[HSE06+BSE] Ca2PbCl6 (No. 162), +1.5% (0001) biaxial strain: Eb^exc of the direct-exciton ground state = 1.028 eV, lowest optically allowed excitonic transition energy = 4.023 eV, RI at 589 nm (incl. excitons) = 1.973
[PBEsol] RaAgSF (No. 129), -1.5% uniaxial deformation along [001]: theoretical E_gap = 1.2 eV
[HSE06] AgBC4PN3 (No. 160): a = 8.164 angstrom, c-axis lattice parameter = 10.85 angstrom, calculated density = 1.907 g/cm³, ⟨dNN⟩ = 1.380 angstrom, d_min(N–first shell) = 1.151 angstrom, d_max from N to its first coordination shell = 1.151 angstrom
[rVV10] Y4SeS2 (No. 166) (remark: without LO-TO splitting): highest phonon wavenumber at q = 0 (without LO–TO splitting) = 288 cm^-1
[PBEsol] La2VNiO6 (No. 148), -0.5% (0001) biaxial strain (remark: not the ground state): average volume per atom = 11 A^3/atom
[MACE-MPA-0 (machine-learned potential)] RbGeO (No. 139) (remark: doubtful: it relaxed to a cell whose proportions differ from the given one's by over 8%): average volume per atom = 30 A^3/atom
[PBEsol] Ta8N (P42/mnm) (remark: without LO-TO splitting): highest phonon wavenumber at q = 0 (without LO–TO splitting) = 694 cm^-1
[PBEsol] HfZrMo4O16 (No. 12): d_min(Zr–first shell) = 2.068 angstrom, d_max from Zr to its first coordination shell = 2.087 angstrom
[optB88-vdW] TaTi2Mo3 (I4/mmm) (remark: doubtful: it includes the strain energy of another functional's geometry): E_f = -0.1 eV/atom
[r²SCAN+rVV10] WCo2Ni (No. 123) (remark: doubtful: the average over energy may be far from the value at the Fermi level itself, and can even change the other way): N(E) within ~0.2 eV of EF = 0.513 states/eV per atom
[r2SCAN] AgTeS2 (No. 31), external pressure of 2 GPa: N(E) within ~0.2 eV of EF = 0.203 states/eV per atom
[r2SCAN] Pb2FeTaO6 (No. 25), -1% uniaxial deformation along [001] (remark: not the ground state): average volume per atom = 13 A^3/atom